{"compound": "In2Al3As3P2", "space_group": "R3m", "system": "+1% biaxial strain in the (0001) plane", "method": "EV93", "ε∞ (isotropic average)": 8.948, "long-wavelength refractive index n∞ averaged over polarisation directions": 2.991}
{"compound": "tetragonal Zn₂SnSe₄", "space_group": "I4̄", "system": "pressurized to 3 GPa", "method": "r²SCAN+D3(BJ)-ATM", "ε∞ (isotropic average)": 7.416, "long-wavelength refractive index n∞ averaged over polarisation directions": 2.723}
{"compound": "monoclinic MgZn₃Si₂O₈", "space_group": "Cm", "method": "DFT-PBEsol", "ε∞ (isotropic average)": 4.112, "long-wavelength refractive index n∞ averaged over polarisation directions": 2.028}
{"compound": "cubic strontium aluminum niobate", "space_group": "Fm3̄m", "system": "biaxially strained by -1% in the (110) plane", "method": "DFT-r2SCAN", "ε∞ (isotropic average)": 4.239, "long-wavelength refractive index n∞ averaged over polarisation directions": 2.059}
{"compound": "orthorhombic Cd₂ThS₄", "space_group": "Cmmm", "system": "in the Ca₂ThS₄ lattice", "method": "DFT-r2SCAN", "remark": "doubtful", "ε∞ (isotropic average)": 6.715, "long-wavelength refractive index n∞ averaged over polarisation directions": 2.591}
{"compound": "orthorhombic silicon mononitride", "space_group": "Pnnm", "method": "DFT (LDA)", "ε∞ (isotropic average)": 5.291, "long-wavelength refractive index n∞ averaged over polarisation directions": 2.300, "experiment": "SiN (phase not stated): refractive index = 2.2 (at 1550 nm, LPCVD film, nominal composition)"}
{"compound": "tetragonal CaSnN₂", "space_group": "P4/nmm", "method": "DFT (LDA)", "remark": "doubtful", "ε∞ (isotropic average)": 6.958, "long-wavelength refractive index n∞ averaged over polarisation directions": 2.638}
{"compound": "triclinic Rb₂LuGaBrCl₅", "space_group": "P1", "method": "DFT-r2SCAN", "ε∞ (isotropic average)": 3.009, "long-wavelength refractive index n∞ averaged over polarisation directions": 1.735}
{"compound": "tetragonal Rb₂RuO₂Cl₄", "space_group": "I4/mmm", "system": "in the Cs₂RuO₂Cl₄ lattice", "method": "DFT-r2SCAN", "ε∞ (isotropic average)": 2.615, "long-wavelength refractive index n∞ averaged over polarisation directions": 1.617}
{"compound": "Pb2H2O2ClBr", "space_group": "P3m1", "method": "DFT (LDA)", "ε∞ (isotropic average)": 4.768, "long-wavelength refractive index n∞ averaged over polarisation directions": 2.183, "optical anisotropy Δn (ne − no)": 0.105}
{"compound": "rhombohedral K₃SbTe₃", "space_group": "R3m", "method": "DFT-PBEsol", "remark": "doubtful", "ε∞ (isotropic average)": 6.208, "long-wavelength refractive index n∞ averaged over polarisation directions": 2.492}
{"compound": "SrCaMgPSb", "space_group": "Cmc21", "method": "DFT-PBEsol", "remark": "doubtful", "ε∞ (isotropic average)": 9.474, "mean phonon thermal conductivity κph at a temperature of 300 K [W m-1 K-1]": 2.630, "average lattice thermal conductivity of the isotopically pure crystal at 300 K [W m-1 K-1]": 2.653, "long-wavelength refractive index n∞ averaged over polarisation directions": 3.078}
{"compound": "triclinic Na₂TlBiI₄Br₂", "space_group": "P1", "method": "r²SCAN+D4", "ε∞ (isotropic average)": 4.322, "long-wavelength refractive index n∞ averaged over polarisation directions": 2.079}
{"compound": "monoclinic Fr₂K₂Br₃Cl", "space_group": "Pm", "method": "DFT-PBEsol", "ε∞ (isotropic average)": 2.692, "long-wavelength refractive index n∞ averaged over polarisation directions": 1.641}
{"compound": "monoclinic ZnAl₂Se₂S₂", "space_group": "P2", "method": "r²SCAN+D3(BJ)", "ε∞ (isotropic average)": 5.234, "long-wavelength refractive index n∞ averaged over polarisation directions": 2.288}
{"compound": "orthorhombic K₂Tl₂SeS₃", "space_group": "Fmm2", "method": "DFT-PBEsol", "ε∞ (isotropic average)": 6.594, "long-wavelength refractive index n∞ averaged over polarisation directions": 2.568}
{"compound": "tetragonal Rb₂MgSnSe₄", "space_group": "I4̄", "method": "r²SCAN+D3(BJ)-ATM", "ε∞ (isotropic average)": 4.407, "long-wavelength refractive index n∞ averaged over polarisation directions": 2.099, "optical anisotropy Δn (ne − no)": -0.078}
{"compound": "Cs4TlI5", "space_group": "I4", "method": "DFT-PBEsol", "ε∞ (isotropic average)": 3.269, "long-wavelength refractive index n∞ averaged over polarisation directions": 1.808, "optical anisotropy Δn (ne − no)": -0.012}
{"compound": "triclinic Sr₂In₂Al₂Te₅Se₃", "space_group": "P1", "method": "DFT-PBEsol", "remark": "doubtful", "ε∞ (isotropic average)": 8.261, "long-wavelength refractive index n∞ averaged over polarisation directions": 2.874}
{"compound": "trigonal CaGeSeO₆", "space_group": "P312", "method": "SOGGA11", "ε∞ (isotropic average)": 3.304, "long-wavelength refractive index n∞ averaged over polarisation directions": 1.818, "optical anisotropy Δn (ne − no)": -0.195}
{"compound": "Ga2Al3P4As", "space_group": "Imm2", "system": "+2.4% biaxial strain in the (010) plane", "method": "DFT-PBEsol", "remark": "doubtful", "ε∞ (isotropic average)": 9.662, "long-wavelength refractive index n∞ averaged over polarisation directions": 3.108}
{"compound": "monoclinic KMgCdInSe₂S₂", "space_group": "C2", "method": "DFT-PBEsol", "ε∞ (isotropic average)": 5.421, "long-wavelength refractive index n∞ averaged over polarisation directions": 2.328}
{"compound": "orthorhombic CsAgSiC", "space_group": "Ama2", "method": "r²SCAN+D3(BJ)", "remark": "doubtful: it relaxed to a cell whose proportions differ from the given one's by over 8%", "ε∞ (isotropic average)": 4.788, "long-wavelength refractive index n∞ averaged over polarisation directions": 2.188}
{"compound": "monoclinic TlHfS₂Cl", "space_group": "P2₁/m", "system": "+1.5% axial strain in the [010] direction", "method": "DFT-PBEsol", "remark": "doubtful", "ε∞ (isotropic average)": 7.025, "long-wavelength refractive index n∞ averaged over polarisation directions": 2.650}